a-HfO2 on monolayer WSe2, O atom (bonded to 3 Hf at 2.08 to 2.21 Å; 3.9 Å from the defect's centre; 2.8 Å into the amorphous HfO2 from the interface) at an O vacancy (charge 0; 1.5 Å into the amorphous HfO2 from the interface) in a stack by PBEsol ΔSCF on HSE06+D3(BJ) geometries (remark: atoms' shifts narrowly missed their lab check; one small model of the interface) => ΔE_B(O 1s) relative to the same atom in the defect-free system -0.09 eV, contribution of initial-state effects to the oxygen 1s XPS shift compared with the same atom without the defect -0.12 eV, core-hole screening contribution to the O 1s shift with respect to the same atom in the absence of the defect 0.03 eV
added fluorine atom in amorphous Ti47N33O20, single supercell, lowest-energy position, d(Ti) = 2.07, 2.15, 2.17 Å by DFT (r2SCAN) (remark: a most stable site has a host atom moved to another place, and a lower one may have been missed; a learned potential made the glass) => F Bader charge -0.80 e, approximate partial molar volume of fluorine (per atom) 6.8 Å³, max. host atom displacement (O moves most) 2.41 Å
glassy TiSi2O6, one CO molecule by r²SCAN+rVV10 (remark: not checked against measurements; a learned potential made the glass; in some cells counted from a lower form of the glass) => 5-cell median of the bottleneck energy on the easiest diffusion path through the glass, relative to the most stable site 1.29 eV, diffusion activation barrier E_D with zero-point vibrational energy (deepest well to the highest point on the easiest path through the amorphous matrix, median for 5 cells) 1.32 eV
monoclinic HfO2 (space group P21/c), In on Hf's site next to Lu on Hf's site, net spin 0 μB at charge 0 and 1 μB at charge -1 by HISS (remark: one charge is never the lowest (negative U); the carrier changes its orbital on the way; one vibration describes it poorly; from an extrapolated curve; such barriers missed their lab check, and real ones can be far lower) => classical e⁻ capture barrier (CCD curve crossing, q_initial = 0) 0.01 eV, Marcus electron-capture barrier, q = 0 0.01 eV
V_O + H near the Al2O3/GaN(0001) interface, 2.7 Å into amorphous Al2O3 from interface 1 (Ga face, (0001), of GaN) by HISS (remark: one site in one model; the carrier is trapped on other atoms nearby; not checked against measurements) => binding energy of H relative to a free H atom (positive if bound), charge state +1 before and after binding 3.29 eV
amorphous In-Ga-Zn-O (In:Ga:Zn = 2:3:1), O atom (bonded to 3 Ga; 2.46 Å from the defect) at an O vacancy holding two H (charge 0; as two H on metals; the missing O was bonded to 1 In and 2 Ga; nearest metals In at 1.9 Å, Ga at 2.0 Å, Ga at 2.5 Å, Ga at 3.2 Å and Ga at 3.6 Å) by HSE06 on r²SCAN geometries (remark: such values missed their lab check; a learned potential made the glass; includes a lasting rearrangement of the glass) => ¹⁷O C_Q 5.11 MHz
luzonite AlGa3As4, substitutional Sn impurity at the As site (Sn_As), ordered alloy by hybrid DFT (HSE06) (remark: not checked against measurements) => zero-phonon transition energy for electron capture by the q = 0 defect 1.27 eV
the reaction SiClF* → SiCl* + F* on Mo/Si-terminated tetragonal MoSi2(110) by rev-vdW-DF2 (remark: not checked against measurements) => energy change of the surface reaction, each species adsorbed on its own 0.36 eV
AlCu3 (space group Pmmn, #59), freestanding nanowire (growth direction [010], diameter 0.6 nm), a shorter than b, 12 atoms per repeat, as Al3Cu9, 300 K, current along the wire by PBEsol on rescaled r²SCAN geometries (remark: not checked against measurements; partly reconstructed from the ideal cut) => ballistic quantum conductance at ΔE_F = -0.2 eV 3.24 G₀, ballistic quantum conductance at ΔE_F = -0.1 eV 4.42 G₀, ballistic quantum conductance at ΔE_F = +0.1 eV 4.06 G₀, ballistic quantum conductance at ΔE_F = +0.2 eV 4.96 G₀
tin-doped InAs (F-43m) with a dopant concentration of 5.6×10²⁰ atoms/cm³ (3.12% of the arsenic replaced), neutral dopant repeated periodically, cell clamped at the dopant-free r2SCAN+rVV10 lattice, SO coupling ignored by HSE06 on r²SCAN geometries (remark: not checked against measurements) => hole Fermi energy (E_v − E_F) with the acceptors replaced by host atoms and their holes compensated by jellium 0.193 eV
AlSc (space group Pm-3m, #221), freestanding nanowire (growth direction [100], diameter 0.6 nm), 5-atom Al3Sc2 repeat unit, axial transport at 300 K by RPBE on rescaled r²SCAN geometries (remark: not checked against measurements; functionals differ widely on its moments) => ballistic conductance G_b 2.81 G₀, area-specific ballistic conductance G_bal/A 0.747 ×10¹⁵ S/m², ballistic conductance per unit area relative to bulk 1.97, ratio of electrical conductivity to that of the bulk for a common constant relaxation time 1.28, percentage of ballistic conductance carried by majority-spin electrons 44 %
clean Pd(111) surface, C atom (in C5MoO5; bonded to O and Mo) of reacted Mo(CO)6 (split into C5MoO5 (on Pd) and CO (on Pd)), adsorbate coverage of 0.95 per nm² by r²SCAN ΔSCF on r²SCAN+rVV10 geometries (remark: not checked against measurements; other products may be lower) => initial-state part of the C 1s shift (relative to C bonded to O and Mo in gaseous hexacarbonylmolybdenum, after adding the adsorbate-free surface's work function) 0.14 eV
single Se atom with free-standing graphene containing one Stone-Wales defect, position: landing site by rev-vdW-DF2 on r²SCAN+rVV10 geometries (remark: bonds of the sheet break open; new bonds form within the sheet; the atom heals the defect) => total magnetic moment 1.99 μB
interstitial H in the SiO2/Si(111) interface region, interface 1, 0.8 Å deep in Si, 2 bonded Si neighbours when charged +1, 1 when charged -1 by HISS (remark: one site in one model; a metastable level in HSE06; the same calculation in HSE06 missed its lab check) => defect level (+1/0) above E_V of silicon 1.28 eV
cubic gallium(III) phosphide, interstitial B (B_i) by hybrid DFT (HSE06) (remark: a lower state may be missing; this method missed its lab check) => E(-1/+1) - E_VBM 1.46 eV, E_CBM - E(-1/+1) 0.80 eV
hexagonal La2O3, clean (0001) surface, etch step *OH + *OH → *O + H2O(g) (H2O forming from OH and a neighbouring OH; once the site has reacted with 2 HF), 1.20 nm² slab model by r²SCAN+rVV10 (remark: other bonds change too) => highest occupied eigenvalue of the reacted slab, referenced to the vacuum level, with no gas-phase products present -5.74 eV, vacuum-aligned lowest unoccupied level of the product slab, free of gaseous products -1.40 eV, Δμ_⊥ per cell (outward positive, post-step minus pre-step surface, any gas product gone) -0.06 e Å
reaction TaCp2* → Ta(cyclo[CCHCHCHCH])(Cp)* + H* on N-terminated ε-TaN(10-11) by r²SCAN+rVV10//rev-vdW-DF2 (remark: the same calculation in rev-vdW-DF2 missed its lab check; the barrier may be too low, as DFT didn't follow the whole path; the barrier may be far too high, as the path may not begin at the reactant's lowest pose) => reaction barrier measured from the adsorbed reactant 0.53 eV
clean Cu(111) surface, surface Cu atom (bonded to 9 Cu, and to Si of the adsorbate; level with the adsorbate-free surface's top heavy atom; Cu-Cu 2.49 to 2.54 Å, Cu-adsorbate Si 2.83 Å) beside intact adsorbed SiF2, adsorbate coverage of 1.14 per nm² by r²SCAN ΔSCF on r²SCAN+rVV10 geometries (remark: its lab check passed, but had no case like this) => Cu 2p3/2 binding energy (referenced to the Fermi level, calibrated to one measured line) 932.59 eV, Cu 2p3/2 core-level shift with respect to the substrate line -0.21 eV, Cu 2p3/2 XPS shift due to initial-state effects, measured from the substrate's own peak -0.35 eV, final-state (screening) contribution to the Cu 2p3/2 binding energy shift from the substrate line 0.14 eV
zinc-blende GaAs (space group F-43m), Si on As's site next to a vacancy of As, in its lowest form at each charge by hybrid DFT (HSE06) => (+2/0) charge transition level above the VBM at -1.5% hydrostatic volume change 0.222 eV, (+2/0) charge transition level above the VBM at +1.5% hydrostatic volume change 0.428 eV, ε(+2/0) − E_VBM at -2% (001) biaxial strain, lowest-energy orientation 0.053 eV, ε(+2/0) − E_VBM at +2% (001) biaxial strain, lowest-energy orientation 0.319 eV, thermodynamic transition level (+2/0) relative to the valence band maximum, uniaxial stress along [110] giving -1% strain, energetically preferred orientation 0.198 eV, thermodynamic transition level (+2/0) relative to the valence band maximum, uniaxial stress along [110] giving +1% strain, energetically preferred orientation 0.319 eV
wurtzite zinc(II) oxide (space group P63mc, #186), substitutional Te impurity at the O site (Te_O), charge +1, spin 1/2, about C1 symmetry, nucleus: Zn with 3 O at 1.94 to 1.95 Å and 1 Te at 2.64 Å, 2.64 Å from the atom with the most spin by hybrid DFT (HSE06) (remark: the isotropic part lacks core polarization) => ⁶⁷Zn A-tensor principal value closest to zero -21.4 MHz, principal component of A(⁶⁷Zn) with the second-largest absolute value -40.0 MHz, largest-magnitude principal value of the ⁶⁷Zn hyperfine tensor -40.4 MHz
B_Ru substitutional defect in amorphous Ru50Zr50, site-averaged by DFT (r2SCAN) (remark: not checked against measurements; a learned potential made the glass) => E_sub (vs. bulk B and bulk Ru) 0.29 eV
wolfram (space group Im-3m, #229), ledge along [-111] on the (211)-oriented surface, no reconstruction, monolayer-high, from the (523) vicinal surface with 11.2 Å wide terraces by r²SCAN+rVV10 on rescaled PBEsol geometries (remark: rough, as it depends on the slab's thickness; such dipoles came out smaller than the few measured ones) => dipole moment per step-edge period μ_step (positive for a work function decrease) -0.031 D
non-crystalline In-Zn oxide of metal composition In:Zn = 5:1, Zn atom (bonded to 4 O; 3.71 Å from the defect) at an O vacancy with one H 3.4 Å away (charge -1; as H on metal; the missing O was bonded to 3 In and 1 Zn; the metals nearest to the vacant site are In at 1.7 Å, In at 2.0 Å, In at 2.4 Å, In at 2.5 Å and Zn at 3.7 Å) by HSE06 on r²SCAN geometries (remark: such values missed their lab check; a learned potential made the glass; the structure isn't a minimum in HSE06; it may ionize in a larger cell; metals trap two of the electrons, and in HSE06 such forms are almost never as stable as charge +1) => ⁶⁷Zn quadrupole coupling C_Q (eQV_zz/h) 17.4 MHz
gas-phase CpH-elimination reaction Ir(cod)Cp + CH3OH → Ir(CH3O)(cod) + CpH, cod: 1,5-cyclooctadiene by transition-state theory with Eckart tunneling on PW6B95-D3(BJ)//ωB97X-D3(BJ) (remark: the same calculation in ωB97M-V missed its lab check on rates) => log10 of the bimolecular rate constant in cm³/(molecule·s) at 100 °C (high-pressure limit) -34.4, log10 of the bimolecular rate constant in cm³/(molecule·s) at 200 °C (high-pressure limit) -28.9, log10 of the bimolecular rate constant in cm³/(molecule·s) at 300 °C (high-pressure limit) -25.9, log10 of the bimolecular rate constant in cm³/(molecule·s) at 400 °C (high-pressure limit) -24.1